Within PBEsol on r2SCAN geometries, Hf at an Cu site in a-Cu50Ta50 (arithmetic mean over sites) (remark: not checked against measurements; a learned potential made the glass; only 2 sites gave a value) is found to have a substitutional energy with respect to bulk hafnium and bulk copper of 0.54 eV.

An H atom (neighbours Ga at 1.62 Å (which has 3 O), Zn at 1.79 Å (3 O); nearest O at 2.58 and 2.61 Å) at an O vacancy with one H 2.2 Å away (charge 0; as H on metal; the missing O was bonded to 2 Ga and 1 Zn; the metals nearest to the vacant site are Ga at 1.8 Å, Ga at 2.0 Å, Zn at 2.4 Å, Ga at 3.1 Å and Ga at 3.1 Å) in amorphous Ga-Zn oxide (Ga:Zn = 5:1) was studied in r²SCAN (remark: not checked against measurements; a learned potential made the glass; this form is never the stable one in HSE06), where its ¹H Fermi contact hyperfine coupling equals 6.3 MHz, its smallest-magnitude principal value of the ¹H hyperfine tensor equals 4.1 MHz, its second-strongest principal hyperfine coupling to the hydrogen-1 nucleus equals 5.0 MHz and its principal ¹H hyperfine coupling constant of greatest magnitude equals 9.9 MHz.

Within r2SCAN+rVV10, a surface Hf atom (bonded to 6 O, and to Cl of the adsorbate; 1.2 Å below the adsorbate-free surface's top heavy atom) beside the adsorbed product of the step O-H* + Si2Cl6 → O-Si(SiCl3)Cl2* + HCl (SiCl3 = trichlorosilyl) on hydroxylated monoclinic HfO2(001), with 7.6 bridging OH per nm² (coverage 0.95 per nm²) (remark: the product may have lower forms) is found to have a d_min(Hf–O) of 1.99 Å, a longest Hf–O bond length of 2.25 Å and a substrate–adsorbate bond distance d(Hf–Cl) of 2.92 Å.

Within r2SCAN+rVV10//rev-vdW-DF2, Sc(MeCp)3 adsorbed on Al/Sc-terminated Al3Sc(111) precovered with 6.9 CH3 per nm² (2.03 nm² cell) (remark: the same calculation in rev-vdW-DF2 missed its lab check on clean surfaces; it binds differently on the clean surface) is found to have an E_ads − E_ads(clean surface), positive if weaker of 1.01 eV.

the aqueous-phase conversion of [Sb(OH)6]⁻ to [Sb(H3SiO4)(OH)5]⁻ by H4SiO4 with release of H2O (ligand, in any protonation state: silicate) was studied in r2SCAN-D4/SMD//B3LYP-D4 with 12 explicit outer waters (remark: not checked against measurements, and ωB97M-V/SMD's mean absolute error on binding constants is 2.5 log units), where its log K value for the reaction at 25 °C equals 1.2.

Within r²SCAN, Ca,Ta-codoped polar orthorhombic ZrO2 (Pca2₁) with 6.25% Ca and 12.5% Ta on the cation sites (stress-free, single Zr26Ta4Ca2O64 special quasirandom structure, collective polarization reversal through the nonpolar tetragonal intermediate) (remark: the same calculation in r2SCAN+rVV10 missed its lab check; real films switch at far lower fields) is found to have an E_c (intrinsic, max. path slope, forward) of 8.9 MV/cm and an intrinsic E_c from the steepest slope of the path (backward) of 8.2 MV/cm.

Sn-alloyed SrHfO3 perovskite with 2 Sn on the Hf sublattice per 8 formula units (one quasirandom arrangement, vanishing stress tensor, sp. gr. P21/m) was studied in r2SCAN+rVV10 (remark: not checked against measurements), where its maximum oxygen offset with respect to its site in the ideal structure equals 0.44 Å.

Within DFT-LDA, C-alloyed BaZrO3 perovskite with 1 C on the Zr sublattice per 8 formula units (stress-free, space group Cm, pseudocubic axes a ≤ b ≤ c) (remark: the same calculation in r2SCAN+rVV10 missed its lab check; the cell is polar, so this may be a frozen ferroelectric's response) is found to have an a-axis soft-mode frequency of 119 cm-1, a soft-mode wavenumber along b of 207 cm-1, a wavenumber of the soft transverse optical phonon polarised along c of 207 cm-1, a relative contribution of the soft mode to the lattice dielectric constant along a of 0.18, a Δε_soft/ε_ion along b of 0.10 and a soft-mode fraction of the ionic dielectric constant along c of 0.10.

Within PBEsol ΔSCF on r2SCAN+rVV10 geometries, a C atom (in C2H5S; bonded to 3 H and C) of reacted EtSH (split into C2H5S (on Si) and H (on C)) on bare 4H-SiC(11-20) (areal coverage of 0.93 per square nanometer) (remark: its lab check passed, but had no case like this; other products may be lower) is found to have a C 1s binding energy (referenced to the vacuum level of the adsorbate-free surface, calibrated to one measured line) of 289.85 eV and a XPS chemical shift of C 1s from the substrate component of 1.75 eV.

an intermediate of the gas-phase ligand exchange Ru(acac)2(CO)2 + AlH3 → RuH(acac)(CO)2 + AlH2(acac) (singlet, with both the old and the new bonds; acac: acetylacetonate) was studied in r2SCAN-D4//ωB97X-D3(BJ) (remark: not checked against measurements), where its H − H(separated reactants) at 298 K equals -165.8 kJ/mol.

Within HSE06-D3(BJ)//r2SCAN+rVV10, the etch reaction CdF2(s) + 2 HI(g) → CdI2(g) + 2 HF(g) of bulk CdF2 in Fm-3m (remark: only r2SCAN+rVV10 has a lab check's verdict) is found to have an overall reaction energy per removed atom of 0.18 eV.

An F atom (bonded to Ga of the surface; F-surface Ga 1.78 Å) of reacted NF3 (split into N2 (with N from the slab, on Ga) and 3 × F (on Ga)) on bare GaN (10-10) substrate (areal coverage of 1.01 per square nanometer) was studied in r2SCAN ΔSCF on r2SCAN+rVV10 geometries (remark: its lab check passed, but had no case like this; other products may be lower), where its F 1s binding energy (referenced to the vacuum level of the adsorbate-free surface, calibrated to one measured line) equals 688.23 eV.

A chromium atom occupying a titanium lattice site (CrTi) in rutile titanium(IV) oxide in P42/mnm (charge -1, spin 3/2, about D2h symmetry, nucleus: O with 2 Ti at 1.91 Å and 1 Cr at 1.99 Å, 1.99 Å from the atom with the most spin, mean of 2 alike) was studied in HSE, where its ¹⁷O principal hyperfine coupling constant (smallest in magnitude) equals 3.64 MHz, its ¹⁷O principal hyperfine coupling constant (middle by magnitude) equals 3.69 MHz, its oxygen-17 hyperfine interaction tensor eigenvalue farthest from zero equals 4.94 MHz and its core correction A_1c to the ¹⁷O Fermi-contact hyperfine coupling equals -0.33 MHz.

Within HSE, the boron-lithium pair (B_{Si}–Li_{i}) in α-quartz silicon(IV) oxide (charge +1, spin 1/2, about C1 symmetry, nucleus: O with 2 Si at 1.60 to 1.62 Å, 2.61 Å from the atom with the most spin) is found to have a ¹⁷O principal hyperfine coupling constant (smallest in magnitude) of -0.18 MHz, a ¹⁷O principal hyperfine coupling constant (middle by magnitude) of 0.28 MHz, an oxygen-17 hyperfine interaction tensor eigenvalue farthest from zero of -11.0 MHz and a core correction A_1c to the ¹⁷O Fermi-contact hyperfine coupling of 2.69 MHz.

Within PBEsol on r2SCAN geometries, manganese diffusion via vacancies in hafnium diboride in P6/mmm (substitutional on the Hf site, paired with a Hf vacancy, chemical potentials limited by the elemental phases or spontaneous vacancy formation, competing compounds neglected) (remark: the same calculation in r2SCAN missed its lab check; may not be converged with the cell's size; diffusion in real samples may be far faster) is found to have an activation energy of diffusion with equilibrium vacancies, Hf-rich of 10.54 eV and an activation energy of diffusion with equilibrium vacancies, B-rich of 7.31 eV.

Within RPBE//r2SCAN+rVV10, the reaction GeH2(g) → GeH2* (addition to dangling bonds; the Ge atom bridges the two sites) at the two atoms of one dimer (bare Ge and bare Ge) on otherwise Cl-covered Ge(001) with a (2×1) reconstruction (2.56 nm² slab cell) (remark: not checked against measurements) is found to have a reaction energy ΔE, separated reactants → product of -1.73 eV.